1. trigonal InAl2N3 (P3m1), Pb_Al (site 2 of 4), dopant: Pb, 25%: WC computed occupied-unoccupied gap 0.000 eV
2. trigonal Si3Ge2Sn (P3m1), As_Ge (next to 3 Ge and 1 Si), 1 out of 8: PBE computed occupied-unoccupied gap 0.000 eV
3. cuprite (Cu2O), O_i^{0}, supercell size: 24 atoms: PBE0 computed occupied-unoccupied gap 0.000 eV, net magnetic moment of the simulation cell (spin only) 2 Bohr magnetons, maximum spin magnetic moment on a single atom 0.434 Bohr magnetons
4. triclinic In6P5Sb (P1), Sn_P (site 4 of 5), 1 out of 15: PBEsol computed occupied-unoccupied gap 0.000 eV